Calculated properties

ThCr2Si2-type Rh₂BaAs₂, (101) surface plane, thickness t = 11.5 Å | r2SCAN | computed energy gap 0.00 eV
rhombohedral aluminum sulfide (Al₂S₃) (space group R3̄c), (101̄0) surface plane, thickness t = 5.2 Å | HSE06 | computed energy gap 3.97 eV [lab value: bulk Al2S3 (α, P61): band gap 4.1 eV (300 K)]
monoclinic TaYSe₂S₄ (space group Pm) | r2SCAN+D3(BJ) | computed energy gap 0.00 eV
Co-Cu compound CoCu₂, (0001)-oriented film, approximately 13 Å thick, {111} in cubic notation, with magnesium replacing the outermost copper | LDA | computed energy gap 0.00 eV
SrAlSi (space group P-6m2) | WC | computed energy gap 0.00 eV [lab value: SrAlSi (phase not stated): band gap 0 eV (a metal, no gap)]
monoclinic B₃N₂P (space group Cm), (010) surface plane, thickness t = 4.0 Å | PBE | computed energy gap 0.00 eV
monoclinic lithium cobalt fluoride (LiCoF₄) (space group P2₁/c), (010) surface plane, thickness t = 4.8 Å | PBE (remark: not the ground state) | computed energy gap 0.31 eV
monoclinic TlBS₃ (space group P2₁/c), (010) surface plane, thickness t = 5.9 Å | LDA | computed energy gap 1.98 eV